First-principles data

| Compound | Symmetry | System | Theory | Calculated widest band gap in the vicinity of the Fermi level [eV] | Calculated HOMO-LUMO gap [eV] | measured |
|---|---|---|---|---|---|---|
| ordered WS1.25Se0.75 | #6 | - | PBE0 | 2.050 | 2.050 | - |
| MgO | #139 | neutral O-site vacancy, under -1.2% of biaxial strain in the (001) plane, 32-atom cell | HSE06@PBE | 4.061 | 4.061 | undoped MgO (Fm-3m): band gap 7.67 eV (ground-state structure, not zinc-blende) |
| AlGaO4Zn | #74 | Au substitutional on Zn, 1 in 4 | PBE+D4 | 1.311 | 0.000 | - |
| Bi3GeSbTe7 | #156 | Se substitutional on Te (site 6 of 7), 1 in 21 | rev-vdW-DF2 | 0.304 | 0.304 | - |